Q: What does r²SCAN on HSE06 geometries give for a Cu dopant on a Si site in low quartz (silicon dioxide) (charge -1, spin 1, about C2 symmetry, nucleus: O with 1 Si at 1.59 Å and 1 Cu at 1.82 Å, 1.82 Å from the atom with the most spin, mean of 2 alike)?
A: The ¹⁷O NQCC is -5.54 MHz and the N↑ − N↓ in the atom's Voronoi cell is 0.245 electrons.

Task: estimate the rev-vdW-DF2 result for Al-terminated NiAl(100) with one Ni atom 1.4 Å below the surface replaced by N (off-site relaxation of N).
Answer: signed vertical distance of N above the clean slab's top atoms 0.52 Å, off-site relaxation distance of nitrogen 1.88 Å, shortest N–Al distance 1.97 Å, partial charge on N from Bader analysis -2.38 e and maximum host-atom displacement 0.21 Å

Task: estimate the HSE06-D3(BJ)//r²SCAN+rVV10 result for the reaction BCl3 → BCl2* + Cl* (dissociative adsorption) on bare Si(100), with buckled dimers (p(2×2)) (1.18 nm² cell) (remark: its k-points omit Γ, so the gap may be too wide).
Answer: computed energy gap of the unreacted thin slab including surface states 0.80 eV, energy of the slab's highest occupied state with respect to vacuum prior to reaction -5.51 eV, lowest unoccupied orbital energy of the unreacted slab on the vacuum scale -4.71 eV and computed thin-slab band gap including surface states with the products adsorbed 0.72 eV

Q: What does rev-vdW-DF2 give for CCHCHCHC(C)CHC adsorbed on Ru(0001) precovered with 2.0 CN per nm² (1.02 nm² cell)?
A: The shortest adsorbate-to-substrate C–Ru bond distance is 1.97 Å and the max. C-C bond length (adsorbate) is 1.49 Å.

Q: What does r²SCAN+rVV10//rev-vdW-DF2 give for CHNC(CH₃)NC on Co/Si-terminated CoSi(100) (remark: the same calculation in rev-vdW-DF2 missed its lab check; the slab's lower magnetic state isn't used)?
A: The energy of formation from CH₄(g), NH₃(g) and H₂(g) is 6.29 eV.

Q: What does rev-vdW-DF2 give for atomic N adsorbed on bare θ-TaN(0001), ending in Ta (surface concentration 1.12E14 cm-2) (remark: the same calculation in r2SCAN+rVV10 missed its lab check; the surface is metastable, as it has a lower form)?
A: The Ead (negative values indicate attraction to the surface) is -7.91 eV and the binding energy relative to ½ N₂ (negative = more stable than ½ N₂) is -2.75 eV.

Task: estimate the DD-PBE0 + transition-state theory with r²SCAN prefactors result for low-density amorphous InGaZnO₄ (5.53 g/cm³) with an O vacancy (model 6 (168 atoms/cell)) (remark: a learned potential made the glass; not checked against measurements).
Answer: base-10 logarithm of the defect diffusivity in cm²/s at 100 °C, Fermi energy at the conduction band edge, with trapping at charge 0 -32.4, base-10 logarithm of the defect diffusivity in cm²/s at 200 °C, Fermi energy at the conduction band edge, with trapping at charge 0 -25.3, base-10 logarithm of the defect diffusivity in cm²/s at 300 °C, Fermi energy at the conduction band edge, with trapping at charge 0 -20.7 and base-10 logarithm of the defect diffusivity in cm²/s at 400 °C, Fermi energy at the conduction band edge, with trapping at charge 0 -17.4

Q: What does DFT (r2SCAN) give for wurtzite AlN with zirconium substituted on 6.25% of cation sites and a compensating cation-vacancy concentration of 2.08% of cation sites (film orientation (0001), +1% biaxial strain, Al₄₄Zr₃N₄₈ simulation cell, one quasi-random structure) (remark: not checked against measurements)?
A: The cell parameter a is 3.184 Å and the lattice parameter c is 4.930 Å.

Task: estimate the ωB97M(2)//PBE0-D3(BJ) result for the gas-phase reaction CoCp(CO)2 → Co(CO)2 + Cp (remark: not checked against measurements; far from the other functionals).
Answer: reaction enthalpy for bond cleavage at 298 K 474.9 kJ mol⁻¹

Q: What does r²SCAN-D4/SMD//B3LYP-D4 give for the aqueous cleavage of the Si-N bond of SiH-NH at a corner of the cage Si4(NH)6, whose other corners bear H (a cluster model of silicon nitride) by acid hydrolysis with H3O⁺ (microsolvated by 3 extra waters, 1 mol/L etchant, associative route) (remark: this method missed its lab check; the change with temperature is unreliable; rough, as its top isn't a saddle; ωB97M-V's Si-N barriers are far below those from measured etch rates)?
A: The decadic logarithm of the Eyring–Polanyi rate per bond in s⁻¹ at 80 °C with etchant at 1 mol dm⁻³ is 11.3 and the decadic logarithm of the Eyring–Polanyi rate per bond in s⁻¹ at 160 °C with etchant at 1 mol dm⁻³ is 10.3.

Task: estimate the r²SCAN+rVV10 result for an inhibitor layer of butanoic acid (bound by nPrCOOH + NH2* → C4H7O2* + NH3) on non-crystalline Si₃N₄ with 4.3 surface NH₂ and 4.3 surface NH per square nanometer (A = 1.16 nm² per cell) (remark: this method missed its lab check on layers' densities and losses; one patch of a glass that a learned potential made; the slab has a lower form).
Answer: reaction energy per newly adsorbed molecule as the surface density rises from 0 to 0.9 molecules/nm² -0.90 eV, reaction energy per newly adsorbed molecule as the surface density rises from 0.9 to 1.7 molecules/nm² -0.70 eV, reaction energy per newly adsorbed molecule as the surface density rises from 1.7 to 2.6 molecules/nm² -0.67 eV, reaction energy per newly adsorbed molecule as the surface density rises from 2.6 to 3.4 molecules/nm² -0.51 eV and reaction energy per newly adsorbed molecule as the surface density rises from 3.4 to 4.3 molecules/nm² -0.59 eV

Q: What does HSE06 (partly with r²SCAN force constants) + T-matrix and Boltzmann transport give for a N dopant on an O site in sapphire (aluminum oxide) (defects of charge -1 at 1 × 10²⁰ cm⁻³, no scattering by free electrons or holes) (remark: the same calculation in r2SCAN missed its lab check on dopants that give free carriers; the defect's scattering is probably a little low)?
A: The average inverse relaxation time for phonon-defect scattering at 2 THz is 0.025 ns⁻¹, the average inverse relaxation time for phonon-defect scattering at 3 THz is 0.14 ns⁻¹, the average inverse relaxation time for phonon-defect scattering at 4 THz is 0.55 ns⁻¹, the average inverse relaxation time for phonon-defect scattering at 6 THz is 6.2 ns⁻¹, the average inverse relaxation time for phonon-defect scattering at 8 THz is 28 ns⁻¹ and the average inverse relaxation time for phonon-defect scattering at 12 THz is 73 ns⁻¹.

Q: What does harmonic transition-state theory on RPBE//rev-vdW-DF2 give for the reaction SiCl₂I(a) → SiCl₂(a) + I(a) on δ-Ni₂Si(100), Ni termination, b < a < c axis convention (remark: a bond is so stretched that an adsorbate may be little more than its pieces)?
A: The log10(k1/s⁻¹), forward step, T = 200 °C is 10.8, the log10(k1/s⁻¹), forward step, T = 300 °C is 11.1 and the log10(k1/s⁻¹), forward step, T = 400 °C is 11.4.

Task: estimate the DFT (r2SCAN) result for GaAs (F-43m) with C on 3.7% of the As sites (8.1×10²⁰ cm⁻³) (periodic array of neutral dopants, at the undoped r2SCAN lattice, no spin-orbit coupling) (remark: not checked against measurements).
Answer: band velocity at the Fermi surface normalized to the undoped band's (corrected for the dopant array's band folding) 0.97, Fermi-surface spectral weight of the unfolded band 97 %, C band character at EF 1.8 % and projected weight of the undoped band on the atom to be replaced, at the Fermi surface 2.7 %

Q: What does DFT (r2SCAN) give for wz-GaN with O impurities on 12.5% of anion lattice sites, compensated by vacancies on 4.17% of cation lattice sites (no external stress, supercell composition Ga₄₆N₄₂O₆, one polar domain) (remark: the same calculation in r2SCAN+rVV10 missed its lab check)?
A: The 33 component of the piezoelectric strain tensor d is 2.8 pm/V, the 31 component of the piezoelectric strain tensor d is -1.5 pm/V, the 15 component of the piezoelectric strain tensor d is -3.3 pm/V and the clamped-film piezoelectric coefficient d33,f along c is 2.08 pm/V.

Q: What does scalar-relativistic r²SCAN give for a neutral Zn atom interacting with a neutral Te atom in vacuum (lowest-energy state found, μ > 0 for Te(δ+) polarity)?
A: The dipole moment function μ(R) at R = 0.7 Å is 2.48 D, the dipole moment function μ(R) at R = 0.8 Å is -0.63 D, the dipole moment function μ(R) at R = 0.9 Å is 0.39 D, the dipole moment function μ(R) at R = 1 Å is 0.41 D, the dipole moment function μ(R) at R = 1.1 Å is -0.01 D and the dipole moment function μ(R) at R = 1.2 Å is -0.55 D.

Q: What does r²SCAN with spin–orbit coupling give for 4H-elemental silver in P6₃/mmc, hexagonal (structure optimized with r2SCAN)?
A: The ρλ along the a axis at constant λ is 8.49 ×10⁻¹⁶ Ω m², the ρλ along the c axis at constant λ is 8.85 ×10⁻¹⁶ Ω m² and the ρ×λ figure of merit (constant mean free path, from the isotropic average of the conductivity tensor) is 8.61 ×10⁻¹⁶ Ω m².

Q: What does RPBE//rev-vdW-DF2 give for NH adlayer on the Al-terminated θ-CuAl₂(001) surface (in-plane cell area 1.46 nm²) (remark: not checked against measurements; lies above a mixture of thinner and denser layers in rev-vdW-DF2)?
A: The average formation energy per adsorbate with respect to NH₃ and H₂ gases, 6.2 adsorbates/nm² is -0.96 eV and the average formation energy per adsorbate with respect to NH₃ and H₂ gases, 8.2 adsorbates/nm² is -0.72 eV.

Q: What does r²SCAN+rVV10//rev-vdW-DF2 give for C₂H₄* → 2 CH₂* on Si-terminated NbSi₂(101̄2) (remark: the same calculation in rev-vdW-DF2 missed its lab check)?
A: The energy barrier for the surface reaction from the adsorbed initial state is 1.02 eV and the ETS relative to the gas-phase reactant is -0.34 eV.

Q: What does scalar-relativistic r²SCAN give for an isolated pair of neutral Mn and Ba atoms (lowest electronic state found)?
A: The energy of the next electron configuration found above the lowest at 0.4 Å separation is 0.63 eV, the energy of the next electron configuration found above the lowest at 0.5 Å separation is 0.95 eV, the energy of the next electron configuration found above the lowest at 0.6 Å separation is 0.65 eV, the energy of the next electron configuration found above the lowest at 1.2 Å separation is 0.55 eV, the energy of the next electron configuration found above the lowest at 1.3 Å separation is 0.93 eV and the energy of the next electron configuration found above the lowest at 1.6 Å separation is 0.43 eV.

Q: What does r²SCAN+rVV10 give for substitutional C on the N site (C_N) in freestanding monolayer h-BN (remark: the conduction band edge is a weakly bound state; such values missed their lab check)?
A: The (0/−) CTL below the CBM is 2.65 eV.

Task: estimate the DFT (r2SCAN) result for C15 HfNi₂ (structure optimized with r2SCAN).
Answer: G/A (ballistic) across (001) 0.458 ×10¹⁵ S/m², G/A (ballistic) across (110) 0.480 ×10¹⁵ S/m² and G/A (ballistic) across (111) 0.498 ×10¹⁵ S/m²

Task: estimate the scalar-relativistic Hartree-Fock result for an isolated pair of neutral Be and S atoms (lowest electronic state found, relative to the separate atoms) (remark: not checked against measurements).
Answer: interatomic potential energy U(r) at r = 1.3 Å 3.580 eV, interatomic potential energy U(r) at r = 1.4 Å 0.932 eV and interatomic potential energy U(r) at r = 1.5 Å -0.606 eV

Q: What does ωB97M-V//ωB97X-D3(BJ) give for the gas-phase oxidative addition Cu(hfac) + Si2H6 → Cu(SiH3)2(hfac) (hfac: hexafluoroacetylacetonate) (remark: this method missed its lab check on activation energies)?
A: The TS enthalpy at 298 K relative to separated reactants (singlet pathway, step 2 of 2) is -80.2 kJ mol⁻¹.

Task: estimate the B2GP-PLYP-D3(BJ)//ωB97X-D3(BJ) result for the gas-phase dissociative ionization e⁻ + triaz → (CH3)2CHNNNC(CH3)2⁺ + H + 2 e⁻ (parent molecule: the neutral radical of the 1,3-diisopropyltriazenido ligand) (remark: not checked against measurements).
Answer: reaction threshold energy from thermochemistry at 0 K 9.03 eV

Task: estimate the LAK ΔSCF on r²SCAN geometries result for an O atom (neighbours Zn at 1.87 Å (which has 3 O), In at 2.17 Å (6 O), In at 2.20 Å (5 O), In at 2.25 Å (5 O); 2.56 Å from the defect) at an O vacancy (charge +2; the missing O was bonded to 2 In, 1 Ga and 1 Zn; nearest metals In at 2.4 Å, In at 2.5 Å, Zn at 2.6 Å, Ga at 2.8 Å and Zn at 2.9 Å) in amorphous In-Ga-Zn oxide (In:Ga:Zn = 2:1:3) (remark: not checked against measurements; a learned potential made the glass; without the cell's charged background, about 0.2 eV higher per unit of positive charge).
Answer: ΔEB(O 1s) with respect to the pristine-film O average 0.83 eV

Q: What does r²SCAN-D4/SMD//B3LYP-D4 give for the reaction of the F⁻ anion with the silicon nitride model compound Si(NH₂)(OH)₂-NHSiH₃ to break the Si–N bond under aqueous conditions (microsolvated by 3 extra waters, 1 mol/L etchant, associative route) (remark: this method missed its lab check; in ωB97M-V/SMD it lies below a neighboring minimum, so is no barrier from that side)?
A: The free energy of the Si–N bond-breaking transition state TS4 relative to the isolated reactants at 25 °C is 37.3 kJ mol⁻¹.

Task: estimate the DFT (r2SCAN) result for the Ru-F pair (Ru on Cu's site and F on Cu's site) in Cu in Fm-3m (108-site supercell).
Answer: Ru–F distance in the lowest-energy configuration found 4.34 Å

Task: estimate the DFT (r2SCAN) result for Ag diffusion via vacancies in TiSi₂ (titanium disilicide) in Fddd, orthorhombic (substitutional on the Si site, paired with a Si vacancy, a < b < c setting, chemical potentials limited by the elemental phases or spontaneous vacancy formation, competing compounds neglected) (remark: this method missed its lab check; diffusion in real samples may be far faster).
Answer: activation energy for diffusion including vacancy formation in the titanium-rich limit 2.07 eV and activation energy for diffusion including vacancy formation in the silicon-rich limit 2.86 eV

Q: What does HSE06 on r²SCAN+rVV10 geometries give for antipolar orthorhombic (Pbca) Hf0.5Zr0.5O2 with Sc on 6.25% of the cation sites and F on 3.12% of the anion sites (stress-free, one quasi-random Hf15Zr15Sc2O62F2 cell) (remark: not checked against measurements)?
A: The HOMO offset relative to the polar orthorhombic Pca2_1 phase, with levels aligned at the anions is -0.11 eV and the CBO with respect to the polar Pca21 phase, aligned at the anions is -0.14 eV.

Q: What does ωB97X-D3(BJ) give for gaseous InHF2 (name: difluorohydridoindium)?
A: The Hirshfeld charge of the indium atom is 0.80 e, the Hirshfeld charge of the hydrogen atom is -0.07 e and the Hirshfeld (stockholder) charge of each F atom is -0.36 e.

Task: estimate the LAK on r²SCAN geometries result for an In atom (bonded to 5 O at 2.05 to 2.27 Å) in amorphous indium gallium oxide with an atomic In:Ga ratio of 1:2 (defect-free quenched configuration #2) (remark: such values missed their lab check, which had only other elements; a learned potential made the glass).
Answer: ¹¹⁵In quadrupolar coupling constant C_Q -303 MHz